Computed values

The (20-1) surface of Fe8Ga2Ge (C2/m, monoclinic) was studied in r²SCAN, where its work function φ equals 4.6 eV.
Within r²SCAN+rVV10, AgPt2Se3 (P-3m1, trigonal) is found to have a formation energy from the elements of -0.4 eV/atom.
stannite Cu2ZnSiTe4 (I-42m) was studied in r²SCAN, where its formation energy from the elements equals -0.2 eV/atom.
half-Heusler ThPtSn was studied in an optimally tuned hybrid (PBE-based), where its tuned fraction of short-range exact exchange equals 10.3 % and its spread of the Wannier function used for tuning equals 6.56 Å².